DFT results

Task: estimate the r2SCAN+D3(BJ)-ATM+SOC result for Xe [P63/mmc] (at 4.5 GPa).
Answer: electron band mass 0.49 m₀

Q: What does vdW-DF3-opt1 give for K2O7PbSi2Sr [P3, no. 143]?
A: The electron band mass is 4.03 m₀.